Calculated properties

| Compound | Space group | Method | net magnetic moment μ [μB per atom] |
|---|---|---|---|
| pseudobrookite-type aluminum titanate | - | DFT-HSE06 | 0.00 |
| B4OsY | Pbam, orthorhombic | r2SCAN+rVV10 | 0.00 |